First-principles data

monoclinic Ta4S3Se5 (Pm), under biaxial strain of -0.5% in the (001) plane / PBE+D3(BJ) (remark: doubtful) / density of states within about 0.4 eV of the Fermi energy: 0.624 states/eV per atom
orthorhombic lanthanum gallium aluminum arsenide (La2GaAl2As) (Imm2), under biaxial strain of +2.4% in the (001) plane / PBEsol / longest As–neighbour distance in the first coordination sphere: 2.536 Å / strain perpendicular to the (001) plane: -1.448 %
orthorhombic Cu4PdNiSn2 intermetallic (Pmm2), under biaxial strain of -2% in the (001) plane / r²SCAN / density of states within about 0.2 eV of the Fermi energy: 0.359 states/eV per atom / energy relative to the unstrained structure: 7.398 meV/atom / average in-plane stress (tensile positive): -4.304 GPa
Zr2Ta2TiSe10 (P3m1) / RPBE / density of states within about 0.4 eV of the Fermi energy: 0.366 states/eV per atom